{"formula": "LaAg2Zn", "sg": "R-3m", "xc": "PET-OMAD-S (machine-learned potential)", "bulk modulus K [GPa]": 64}
{"formula": "Al2TeSe4", "sg": "I4/m", "xc": "DFT (PBEsol)", "bulk modulus K [GPa]": 24}